Calculated properties

Crystal, Symmetry, Theory, Remark, Result
Ti3S4, No. 176, PET-MAD-S 1.6 (machine-learned potential), -, elastic constant C44 62.90 GPa; Poisson's ratio (Hill average) 0.215; longitudinal speed of sound in a polycrystal 6.333 km/s; transverse speed of sound in a polycrystal 3.815 km/s; elastic Debye temperature 472.0 K
ordered Sn0.5Ge0.5, No. 186, GFN1-xTB (tight binding), -, elastic constant C44 20.05 GPa; Poisson's ratio (Hill average) 0.335; longitudinal speed of sound in a polycrystal 4.154 km/s; transverse speed of sound in a polycrystal 2.068 km/s; elastic Debye temperature 226.8 K
In2Ga6Te3Se5, P3m1, PET-OMat-S+D3(BJ) (machine-learned potential), -, elastic constant C44 9.08 GPa; Poisson's ratio (Hill average) 0.255
InAlS3, No. 155, PET-MAD-S 1.6 (machine-learned potential), -, elastic constant C44 36.76 GPa; Poisson's ratio (Hill average) 0.309; longitudinal speed of sound in a polycrystal 6.014 km/s; transverse speed of sound in a polycrystal 3.164 km/s; elastic Debye temperature 390.1 K
In2GaP2Sb, No. 156, DFT (PBEsol), doubtful, elastic constant C44 23.45 GPa; Poisson's ratio (Hill average) 0.353; Vickers hardness (empirical estimate) 2.860 GPa
HfZrGeTiO8, No. 82, MACE-MPA-0+D3(BJ) (machine-learned potential), -, elastic constant C44 53.29 GPa; highest zone-centre vibration of the computed cell 722.7 cm⁻¹; Poisson's ratio (Hill average) 0.335; longitudinal speed of sound in a polycrystal 6.991 km/s; transverse speed of sound in a polycrystal 3.482 km/s; elastic Debye temperature 532.5 K
Pt3Ni5Ge2Si2, No. 156, MACE-MPA-0 (machine-learned potential), -, elastic constant C44 32.04 GPa; Poisson's ratio (Hill average) 0.404
PbSiC2, No. 156, PET-MAD-S 1.6+D3(BJ) (machine-learned potential), -, elastic constant C44 63.60 GPa
YNbPd, No. 107, PET-OMat-S (machine-learned potential), -, elastic constant C44 43.84 GPa; Poisson's ratio (Hill average) 0.327; longitudinal speed of sound in a polycrystal 4.351 km/s; transverse speed of sound in a polycrystal 2.206 km/s; elastic Debye temperature 267.3 K
Hf4ZrN5, I4/mmm, MACE-MPA-0 (machine-learned potential), -, elastic constant C44 104.2 GPa; Poisson's ratio (Hill average) 0.300
Cd2Zn3S3Te2, No. 160, DFT (PBEsol), -, elastic constant C44 16.28 GPa
CrFeSeTe, No. 156, MACE-MPA-0 (machine-learned potential), -, elastic constant C44 33.18 GPa; Poisson's ratio (Hill average) 0.286; longitudinal speed of sound in a polycrystal 3.448 km/s; transverse speed of sound in a polycrystal 1.888 km/s; elastic Debye temperature 233.3 K
GeI2, No. 166, DFT-LDA, -, elastic constant C44 6.00 GPa; Poisson's ratio (Hill average) 0.282
CrMoN2, No. 156, SevenNet-0 (machine-learned potential), -, elastic constant C44 34.05 GPa; Poisson's ratio (Hill average) 0.401
MgCdZn2O4, No. 156, MACE-MPA-0 (machine-learned potential), -, elastic constant C44 25.12 GPa
ordered K2Se0.5Te0.5, No. 166, MACE-MPA-0 (machine-learned potential), -, elastic constant C44 8.15 GPa
Cs2HF, No. 166, SevenNet-0+D3(BJ) (machine-learned potential), -, elastic constant C44 9.77 GPa; Poisson's ratio (Hill average) 0.205; longitudinal speed of sound in a polycrystal 2.496 km/s; transverse speed of sound in a polycrystal 1.521 km/s; elastic Debye temperature 160.0 K
In4Al3GaP8, No. 156, MACE-MPA-0 (machine-learned potential), -, elastic constant C44 32.68 GPa; highest zone-centre vibration of the computed cell 389.1 cm⁻¹; energy of mixing from InGaP2 and InAlP2 in the P3m1 structure 0.533 meV/atom; Poisson's ratio (Hill average) 0.300; Vickers hardness (empirical estimate) 5.467 GPa; longitudinal speed of sound in a polycrystal 5.791 km/s
NiCdZnSn, P3m1, SevenNet-l3i5 (machine-learned potential), -, elastic constant C44 12.70 GPa; Poisson's ratio (Hill average) 0.380; longitudinal speed of sound in a polycrystal 3.252 km/s; transverse speed of sound in a polycrystal 1.430 km/s; elastic Debye temperature 178.1 K
InGaNAs, No. 160, PET-OMat-S (machine-learned potential), -, elastic constant C44 25.85 GPa; Poisson's ratio (Hill average) 0.397; Vickers hardness (empirical estimate) 2.223 GPa; longitudinal speed of sound in a polycrystal 3.845 km/s; transverse speed of sound in a polycrystal 1.591 km/s; elastic Debye temperature 199.1 K
HfZrRu2Sb2, No. 160, PET-OMAD-S (machine-learned potential), -, elastic constant C44 27.43 GPa; Poisson's ratio (Hill average) 0.411; longitudinal speed of sound in a polycrystal 4.197 km/s; transverse speed of sound in a polycrystal 1.633 km/s; elastic Debye temperature 201.9 K
NiHfO3, No. 148, CHGNet 0.3.0 (machine-learned potential), -, elastic constant C44 50.29 GPa; highest zone-centre vibration of the computed cell 608.8 cm⁻¹; Poisson's ratio (Hill average) 0.329; longitudinal speed of sound in a polycrystal 5.009 km/s; transverse speed of sound in a polycrystal 2.529 km/s; elastic Debye temperature 373.8 K
In3GaAlP5, No. 160, PET-OMat-S (machine-learned potential), -, elastic constant C44 31.95 GPa; Poisson's ratio (Hill average) 0.267; Vickers hardness (empirical estimate) 5.437 GPa
NbPO5, P4/nmm, DFT (PBE), -, elastic constant C44 34.04 GPa; Poisson's ratio (Hill average) 0.241; longitudinal speed of sound in a polycrystal 6.144 km/s; transverse speed of sound in a polycrystal 3.588 km/s; elastic Debye temperature 508.2 K